Al-terminated Al₃Ti(110) slab with Sc substituted at one Al site 5.4 Å below the surface; RPBE on rescaled rev-vdW-DF2 geometries (remark: the same calculation in rev-vdW-DF2 missed its lab check on pure metals); Sc-for-Al substitution energy vs. solid scandium and aluminum: 1.03 eV
substitutional Ni replacing one N atom at a depth of 2.1 Å beneath the TiN(100) surface; BEEF-vdW on rescaled rev-vdW-DF2 geometries (remark: the same calculation in rev-vdW-DF2 missed its lab check on pure metals); substitution energy (Ni taken from ferromagnetic solid Ni, N returned to gaseous NH3 minus 3/2 H2): 4.36 eV; segregation energy relative to the equivalent site 4.3 Å below the surface (negative if this site is favored): 0.06 eV
W in place of one Ti atom 4.2 Å below the Si-terminated C49-TiSi2(021) surface, axes a < c < b; r2SCAN+rVV10 on rescaled rev-vdW-DF2 geometries (remark: the same calculation in rev-vdW-DF2 missed its lab check on pure metals; the real surface would probably be partly covered by its own adatoms); W-for-Ti substitution energy vs. solid tungsten and titanium: 1.50 eV; segregation energy relative to the equivalent site 4.5 Å below the surface (negative if this site is favored): -0.11 eV
one Sb atom filling a single Si vacancy 0.7 Å beneath the Si/Ti-terminated (210) facet of TiSi, cell axes ordered b < c < a; r2SCAN+rVV10 on rescaled rev-vdW-DF2 geometries (remark: the same calculation in rev-vdW-DF2 missed its lab check on pure metals); substitution energy of Sb for Si (Sb referenced to gas-phase SbH₃ minus 3/2 H₂, Si to solid Si): -0.79 eV; segregation energy relative to the equivalent site 5.0 Å below the surface (negative if this site is favored): -1.33 eV
Al substituted for one Ta atom 3.7 Å beneath the N-terminated (101̄1) surface of ε-TaN; RPBE on rescaled rev-vdW-DF2 geometries (remark: the same calculation in rev-vdW-DF2 missed its lab check on pure metals); Al-for-Ta substitution energy vs. solid aluminum and tantalum: 1.77 eV
amorphous TaB₂ with one Ta atom replaced by Zn, mean across local environments, one per site; PBEsol on r2SCAN geometries (remark: not checked against measurements; a learned potential made the glass); E_f of the substitutional defect relative to bulk Zn and bulk Ta: 2.44 eV
Rh_Ru in Ru(101̄0) (site depth 3.0 Å); BEEF-vdW on rescaled rev-vdW-DF2 geometries (remark: the same calculation in rev-vdW-DF2 missed its lab check on pure metals); Rh-for-Ru substitution energy vs. solid rhodium and ruthenium: 0.05 eV; segregation energy relative to the equivalent site 4.6 Å below the surface (negative if this site is favored): 0.09 eV
Ir in place of one Mo atom 2.3 Å below the stepped Mo(321) surface; rev-vdW-DF2 (remark: this method missed its lab check on pure metals); Ir-for-Mo substitution energy vs. solid iridium and molybdenum: 0.62 eV; segregation energy relative to the equivalent site 4.0 Å below the surface (negative if this site is favored): 0.38 eV
one Rh atom filling a single Al vacancy 2.1 Å beneath the Al/Co-terminated (110) facet of CoAl; RPBE on rescaled rev-vdW-DF2 geometries (remark: the same calculation in rev-vdW-DF2 missed its lab check on pure metals); Rh-for-Al substitution energy vs. solid rhodium and aluminum: 1.86 eV; segregation energy relative to the equivalent site 4.1 Å below the surface (negative if this site is favored): -0.21 eV
Ga in place of one Si atom 5.1 Å below the Si/Ti-terminated Ti5Si3(0001) surface; BEEF-vdW on rescaled rev-vdW-DF2 geometries (remark: the same calculation in rev-vdW-DF2 missed its lab check on pure metals); substitution energy of Ga for Si (Ga referenced to gas-phase GaH₃ minus 3/2 H₂, Si to solid Si): -0.42 eV
Rh_Ta defect 0.8 Å beneath the Si-terminated (101̄2) surface of TaSi₂; RPBE on rescaled rev-vdW-DF2 geometries (remark: the same calculation in rev-vdW-DF2 missed its lab check on pure metals); Rh-for-Ta substitution energy vs. solid rhodium and tantalum: -0.36 eV; segregation energy relative to the equivalent site 4.2 Å below the surface (negative if this site is favored): -1.21 eV
amorphous MoN with one Mo atom replaced by Sb, mean across local environments, one per site; r2SCAN (remark: not checked against measurements; a learned potential made the glass); E_f of the substitutional defect relative to bulk Sb and bulk Mo: 3.34 eV
Pd_Ta in Ta(110) (site depth 2.2 Å); rev-vdW-DF2 (remark: this method missed its lab check on pure metals); Pd-for-Ta substitution energy vs. solid palladium and tantalum: -0.27 eV; segregation energy relative to the equivalent site 4.6 Å below the surface (negative if this site is favored): 0.55 eV
Nb_Cu in Cu(111) (site depth 4.1 Å); r2SCAN+rVV10 on rescaled rev-vdW-DF2 geometries (remark: the same calculation in rev-vdW-DF2 missed its lab check on pure metals); Nb-for-Cu substitution energy vs. solid niobium and copper: 1.38 eV
stepped Rh(211) with one Rh atom at a depth of 2.2 Å replaced by Zr; BEEF-vdW on rescaled rev-vdW-DF2 geometries (remark: the same calculation in rev-vdW-DF2 missed its lab check on pure metals); Zr-for-Rh substitution energy vs. solid zirconium and rhodium: -2.57 eV; segregation energy relative to the equivalent site 4.5 Å below the surface (negative if this site is favored): -0.54 eV
Al-terminated Al₃Ta(110) slab with Sc substituted at one Al site 5.3 Å below the surface; RPBE on rescaled rev-vdW-DF2 geometries (remark: the same calculation in rev-vdW-DF2 missed its lab check on pure metals); Sc-for-Al substitution energy vs. solid scandium and aluminum: 1.04 eV
As_Zr defect 4.6 Å beneath the Si-terminated (021) surface of ZrSi₂, lattice parameters c < a < b; r2SCAN+rVV10 on rescaled rev-vdW-DF2 geometries (remark: the same calculation in rev-vdW-DF2 missed its lab check on pure metals; metastable, as a structure with a displaced host atom lies lower); substitution energy of As for Zr (As referenced to gas-phase AsH₃ minus 3/2 H₂, Zr to solid Zr): 3.97 eV
Sc in place of one W atom 1.5 Å below the W(100) surface; BEEF-vdW on rescaled rev-vdW-DF2 geometries (remark: the same calculation in rev-vdW-DF2 missed its lab check on pure metals); Sc-for-W substitution energy vs. solid scandium and tungsten: 0.54 eV; segregation energy relative to the equivalent site 4.6 Å below the surface (negative if this site is favored): -0.13 eV
In in place of one Ni atom 5.2 Å below the ferromagnetic Ni(100) surface; RPBE on rescaled rev-vdW-DF2 geometries (remark: the same calculation in rev-vdW-DF2 missed its lab check on pure metals); substitutional formation energy E_f (μ_In from gaseous InH₃ minus 3/2 H₂, μ_Ni from ferromagnetic solid Ni): -1.39 eV
one Mg atom filling a single Al vacancy in the top atomic layer of the Al-terminated (100) facet of NiAl; BEEF-vdW on rescaled rev-vdW-DF2 geometries (remark: the same calculation in rev-vdW-DF2 missed its lab check on pure metals; the clean slab may be magnetic); Mg-for-Al substitution energy vs. solid magnesium and aluminum: -0.31 eV
V on Ti's site in amorphous Ti35Al15N50, mean over sites; RPBE on r2SCAN geometries (remark: not checked against measurements; a learned potential made the glass); E_f of the substitutional defect relative to bulk V and bulk Ti: 1.10 eV
amorphous Ta₄N with one Ta atom replaced by Sb, mean across local environments, one per site; RPBE on r2SCAN geometries (remark: not checked against measurements; a learned potential made the glass); E_f of the substitutional defect relative to bulk Sb and bulk Ta: 1.40 eV
Sn_Ti in Ti(0001) (site depth 2.2 Å); r2SCAN+rVV10 on rescaled rev-vdW-DF2 geometries (remark: the same calculation in rev-vdW-DF2 missed its lab check on pure metals; magnetic, but relaxed without spin); E_sub (Sn replacing Ti, solid α-Sn and solid Ti references): -0.89 eV
amorphous Ta₃₉Al₁₄N₄₇ with one Ta atom replaced by Re, mean across local environments, one per site; RPBE on r2SCAN geometries (remark: not checked against measurements; a learned potential made the glass); E_f of the substitutional defect relative to bulk Re and bulk Ta: 2.13 eV